DFT results

With r2SCAN+rVV10, we obtain for a (110) slab of PtCuAl4 (space group Cmme, orthorhombic) (8.9 Å film) a calculated electronic band gap of 0.0 eV.
With rVV10, we obtain for a (010) slab of Zr4CN3 (space group C2/m, monoclinic) (8.1 Å film) a calculated electronic band gap of 0.0 eV.